Calculated properties

formula	space group	system	method	remark	result
amorphous Ge1O1.45N0.36 on GaN	-	-	dielectric-dependent PBE0	a learned potential made the glass	calculated insulator gap 4.93 eV
fcc Pd(111) contact on rhombohedral LiRhO2(0001)	-	-	r2SCAN+rVV10 with HSE06 band edges	this method failed a lab check: a barrier's change between two metals on one substrate	electron barrier 2.25 eV; hole barrier 1.13 eV
cubic SnTe(100) on a β-PbF2(110) substrate	-	-	r2SCAN+rVV10 with HSE06 band edges	-	valence offset (film less substrate) 3.81 eV; conduction offset (film less substrate) -1.37 eV
WC-type MoP(10-10) contact on rutile CoF2(100), lattice match 4	-	-	r2SCAN+rVV10 with HSE06 band edges	this method failed a lab check: a barrier's change between two metals on one substrate	electron barrier 3.25 eV; hole barrier 1.71 eV
tetragonal CaMoO4(001) on a cubic PrN(100) substrate	-	-	r2SCAN+rVV10 with HSE06 band edges	4f levels left out	valence offset (film less substrate) -4.40 eV; conduction offset (film less substrate) -0.00279 eV
cubic SrCl2(110) on a tetragonal ZnSiAs2(110) substrate	-	-	r2SCAN+rVV10 with HSE06 band edges	-	valence offset (film less substrate) -3.40 eV; conduction offset (film less substrate) 1.56 eV
ZrCuGe2	P4/nmm	(101) surface	r²SCAN	-	surface energy 1.7 J/m2
C49 ZrSi2(010) contact on cubic Rb2PbCl6(100)	-	-	r2SCAN+rVV10 with HSE06 band edges	this method failed a lab check: a barrier's change between two metals on one substrate	electron barrier 0.384 eV; hole barrier 1.89 eV
BaTiO3/BaTi0.75Zr0.25O3 heterojunction grown on SmScO3(001)	-	-	a dielectric-dependent hybrid with spin–orbit coupling	-	hole barrier from the first layer into the second 0.430 eV; calculated first layer's gap 3.20 eV; calculated second layer's gap 3.46 eV
film of L12 ThRh3(110) on cubic CsBr(110)	-	-	r2SCAN+rVV10	this method failed a lab check: work of separation	work of separation 0.875 J/m²
rutile IrO2(100) contact on orthorhombic BaTiO3(010), lattice match 3	-	-	r2SCAN+rVV10 with HSE06 band edges	this method failed a lab check: a barrier's change between two metals on one substrate	electron barrier 1.08 eV; hole barrier 2.44 eV
orthorhombic Ag2BaSnS4(010) on an orthorhombic Ag3AsS4(010) substrate	-	-	r2SCAN+rVV10 with HSE06 band edges	-	valence offset (film less substrate) 0.643 eV; conduction offset (film less substrate) 0.375 eV